| Compound | Symmetry | Method | Remark | Result |
|---|---|---|---|---|
| ZrTeHBr | No. 160 | SevenNet-0+D3(BJ) (machine-learned potential) | - | modulus of rigidity (Hill average) 14.86 GPa; Hill Young's modulus E_H 38.97 GPa; second-order elastic constant C11 68.13 GPa; second-order elastic constant C12 26.89 GPa; second-order elastic constant C13 19.08 GPa; second-order elastic constant C33 49.14 GPa |
| BaSeO3 (barium selenite) | No. 11 | PET-OMAD-S (machine-learned potential) | - | modulus of rigidity (Hill average) 23.98 GPa; Hill Young's modulus E_H 61.33 GPa; Hill-averaged Poisson ratio 0.279; polycrystalline longitudinal elastic wave velocity v_l 3.908 km s⁻¹; speed of sound (shear waves, polycrystal) 2.164 km s⁻¹; θ_D^el 278.4 K |
| W2CuCS2 | No. 156 | PET-OMAD-S (machine-learned potential) | doubtful: the cell is unstable against strain in DFT | modulus of rigidity (Hill average) 32.32 GPa; Hill Young's modulus E_H 91.16 GPa; second-order elastic constant C11 196.2 GPa; second-order elastic constant C12 172.3 GPa; second-order elastic constant C13 126.8 GPa; second-order elastic constant C33 287.9 GPa |
| Nb-Ta-W compound NbTa2W3 | No. 10 | MACE-MPA-0 (machine-learned potential) | - | modulus of rigidity (Hill average) 92.97 GPa; Hill Young's modulus E_H 252.1 GPa; Hill-averaged Poisson ratio 0.356; polycrystalline longitudinal elastic wave velocity v_l 5.035 km s⁻¹; speed of sound (shear waves, polycrystal) 2.382 km s⁻¹; θ_D^el 310.4 K |
| Zr-V-Au compound Zr3V3Au2 | No. 155 | PET-OMat-S (machine-learned potential) | - | modulus of rigidity (Hill average) 54.03 GPa; Hill Young's modulus E_H 141.4 GPa; highest Γ-point phonon frequency of the simulation cell 269.7 cm^-1; V3Au–Zr3Au mixing energy (Pm-3n endmembers as reference) 65.61 meV per atom; Hill-averaged Poisson ratio 0.309; polycrystalline longitudinal elastic wave velocity v_l 4.544 km s⁻¹ |
| LuCoIrGe2 | I-4m2 | PET-OMat-S (machine-learned potential) | - | modulus of rigidity (Hill average) 63.26 GPa; Hill Young's modulus E_H 165.4 GPa; second-order elastic constant C11 210.8 GPa; second-order elastic constant C12 107.2 GPa; second-order elastic constant C13 101.2 GPa; second-order elastic constant C33 247.0 GPa |
| K2ScSbTe4 | No. 10 | DFT (PBEsol) | - | modulus of rigidity (Hill average) 18.24 GPa; Hill Young's modulus E_H 45.70 GPa; Hill-averaged Poisson ratio 0.253; polycrystalline longitudinal elastic wave velocity v_l 3.410 km s⁻¹; speed of sound (shear waves, polycrystal) 1.962 km s⁻¹; θ_D^el 202.0 K |
| Ba2YO4 (barium yttrium oxide) | No. 139 | SevenNet-0 (machine-learned potential) | - | modulus of rigidity (Hill average) 40.40 GPa; Hill Young's modulus E_H 104.1 GPa; second-order elastic constant C11 150.0 GPa; second-order elastic constant C12 43.40 GPa; second-order elastic constant C13 49.50 GPa; second-order elastic constant C33 152.0 GPa |
| CsKLi2Te2 (cesium potassium lithium telluride) | No. 164 | PET-OMAD-S+D3(BJ) (machine-learned potential) | - | modulus of rigidity (Hill average) 15.56 GPa; Hill Young's modulus E_H 37.66 GPa; second-order elastic constant C11 46.22 GPa; second-order elastic constant C12 8.81 GPa; second-order elastic constant C13 14.48 GPa; second-order elastic constant C33 29.24 GPa |
| Sc-Ru-Ga-Al compound Sc3RuGa2Al3 | No. 189 | PET-OMat-S (machine-learned potential) | - | modulus of rigidity (Hill average) 56.26 GPa; Hill Young's modulus E_H 140.9 GPa; second-order elastic constant C11 159.8 GPa; second-order elastic constant C12 49.21 GPa; second-order elastic constant C13 75.23 GPa; second-order elastic constant C33 134.8 GPa |
| Mg2PbO4 | Fd-3m | SevenNet-0 (machine-learned potential) | - | modulus of rigidity (Hill average) 40.47 GPa; Hill Young's modulus E_H 108.2 GPa; second-order elastic constant C11 137.0 GPa; second-order elastic constant C12 96.88 GPa; second-order elastic constant C44 64.57 GPa; Hill-averaged Poisson ratio 0.337 |
| AgCd2InSe4 (silver cadmium indium selenide) | No. 121 | PET-MAD-S 1.6 (machine-learned potential) | - | modulus of rigidity (Hill average) 12.72 GPa; Hill Young's modulus E_H 35.01 GPa; second-order elastic constant C11 57.38 GPa; second-order elastic constant C12 42.97 GPa; second-order elastic constant C13 42.32 GPa; second-order elastic constant C33 56.46 GPa |
| Nb2Ru | I4/mmm | PET-OMAD-S (machine-learned potential) | - | modulus of rigidity (Hill average) 56.14 GPa; Hill Young's modulus E_H 154.4 GPa; second-order elastic constant C11 270.9 GPa; second-order elastic constant C12 201.4 GPa; second-order elastic constant C13 153.5 GPa; second-order elastic constant C33 296.7 GPa |
| ordered SnS0.6Te0.4 | No. 12 | DFT (PBEsol) | - | modulus of rigidity (Hill average) 27.54 GPa; Hill Young's modulus E_H 70.03 GPa; Hill-averaged Poisson ratio 0.272; polycrystalline longitudinal elastic wave velocity v_l 3.846 km s⁻¹; speed of sound (shear waves, polycrystal) 2.154 km s⁻¹; θ_D^el 239.6 K |
| Sc2ZnSnO6 | R3 | rigid-ion Morse (force field) | - | modulus of rigidity (Hill average) 85.52 GPa; Hill Young's modulus E_H 220.5 GPa; second-order elastic constant C11 305.1 GPa; second-order elastic constant C12 126.4 GPa; second-order elastic constant C13 110.2 GPa; second-order elastic constant C33 269.2 GPa |
| LiTeF6 | No. 225 | SevenNet-0 (machine-learned potential) | - | modulus of rigidity (Hill average) 17.35 GPa; Hill Young's modulus E_H 44.49 GPa; second-order elastic constant C11 58.80 GPa; second-order elastic constant C12 21.57 GPa; second-order elastic constant C44 16.56 GPa; Hill-averaged Poisson ratio 0.282 |